* monoclinic K2Cu2HfSe4 (C2/m, #12): HSE06 hybrid DFT theoretical least direct gap 0.66 eV, theoretical band gap with spin-orbit coupling 0.65 eV, theoretical least direct gap with spin-orbit coupling 0.65 eV
* monoclinic Rb2GeB4O9 (P21, #4): HSE06 hybrid DFT theoretical least direct gap 6.03 eV, theoretical band gap with spin-orbit coupling 6.03 eV